DFT results

sapphire (Al$_{2}$O$_{3}$), nearest-neighbor $\mathrm{Cl_{O}}$–$\mathrm{Si_{Al}}$ pair, lowest-energy configuration for each charge state
functional: HSE06 hybrid DFT
remark: not checked against measurements
relaxation volume in charge state 0: 19.0 Å3
strain derivative of the formation energy in charge state 0 under tensile biaxial strain in the (001) plane: -513 meV/%
strain derivative of the defect formation energy for uniaxial stress along [100] (tensile strain positive), charge state 0, minimum over defect orientations: -211 meV/%
rate of change of the formation energy with uniaxial-stress tensile strain along [100], q = 0, highest value over orientations: -152 meV/%

GaAs, $\mathrm{Cd_{Ga}}$ center, lowest-energy configuration for each charge state
functional: HSE06 hybrid DFT
V$_{rel}$ (q = -1, E$_{F}$ = VBM): 9.6 Å3
relaxation volume for q = -1, E$_{F}$ at the CBM: -9.2 Å3
gradient of formation energy against tensile biaxial strain, (001) plane, charge -1, p-type limit (E$_{F}$ at VBM): -49 meV/%
slope of defect formation energy vs. tensile strain, uniaxial stress along [110], charge -1, Fermi level at the valence band edge: -24 meV/%

AlN, nearest-neighbor $\mathrm{Li_{Al}}$–$\mathrm{Si_{Al}}$ pair, lowest-energy configuration for each charge state
functional: DD-r²SCAN
remark: not checked against measurements
relaxation volume in charge state 0: -0.4 Å3
strain derivative of the formation energy in charge state 0 under tensile biaxial strain in the (001) plane: -45 meV/%
strain derivative of the defect formation energy for uniaxial stress along [100] (tensile strain positive), charge state 0, minimum over defect orientations: -28 meV/%
rate of change of the formation energy with uniaxial-stress tensile strain along [100], q = 0, highest value over orientations: -10 meV/%

Ti$_{3}$SiC$_{2}$ in P6$_{3}$/mmc, #194, V_C–H complex, H in 6-fold Ti coordination
functional: r2SCAN meta-GGA
remark: rough, from a coarse k-mesh
trace of the relaxation volume tensor: -0.5 Å3

monoclinic HfO$_{2}$, nearest-neighbor $\mathrm{Ca_{Hf}}$–$\mathrm{N_{O}}$ pair, lowest-energy configuration for each charge state
functional: HSE06 hybrid DFT
remark: not checked against measurements
relaxation volume in charge state 0: 6.4 Å3

Ge, nearest-neighbor $\mathrm{N_{Ge}}$–$\mathrm{N_{Ge}}$ pair, lowest-energy configuration for each charge state
functional: HSE06 hybrid DFT
relaxation volume in charge state 0: -39.5 Å3
strain derivative of the formation energy in charge state 0 under tensile biaxial strain in the (001) plane: 232 meV/%
strain derivative of the defect formation energy for uniaxial stress along [110] (tensile strain positive), charge state 0, minimum over defect orientations: 11 meV/%
rate of change of the formation energy with uniaxial-stress tensile strain along [110], q = 0, highest value over orientations: 216 meV/%

quartz (SiO$_{2}$) in P3$_{2}$21, #154, nearest-neighbor $\mathrm{C_{Si}}$–$\mathrm{N_{O}}$ pair, lowest-energy configuration for each charge state
functional: DD-r²SCAN
remark: not checked against measurements
V$_{rel}$ (q = -1, E$_{F}$ = VBM): -24.5 Å3
relaxation volume for q = -1, E$_{F}$ at the CBM: -45.1 Å3
gradient of formation energy against tensile biaxial strain, (001) plane, charge -1, p-type limit (E$_{F}$ at VBM): 88 meV/%
lowest slope of formation energy vs. tensile strain among defect orientations, uniaxial stress along [100], charge -1, Fermi level at the valence band maximum: 8 meV/%
maximum strain derivative of the defect formation energy over orientations, uniaxial tension along [100], charge state -1, Fermi level at the VBM: 53 meV/%